Simulation summary

unsupported (001) nanosheet comprising 6 cationic layers of orthorhombic Pca21-ZrO2, polar axis c, 1×2 cell, with 2 × (OH⁻ added on the positive face and H⁺ added on the negative face), doped with 2 N for O and 1 O vacancy per 53 Å² cell, dopants in the middle layers
functional: r²SCAN+rVV10
remark: not checked against measurements; the doped film is only metastable; sensitive to the arrangement of H; its sign can depend on which middle layer the dopants took
E_vac offset change vs. undoped film (P+ face minus P− face): 0.18 eV

unsupported (001) nanosheet comprising 6 cationic layers of orthorhombic Pca21-HfO2, polar axis c, 1×2 cell, with 2 × (OH⁻ added on the positive face and H⁺ added on the negative face), doped with 1 La for Hf and 1 interstitial H per 52 Å² cell, dopants in the middle layers
functional: LDA on r²SCAN+rVV10 geometries
remark: not checked against measurements; sensitive to the arrangement of H; its sign can depend on which middle layer the dopants took
E_vac offset change vs. undoped film (P+ face minus P− face): -1.15 eV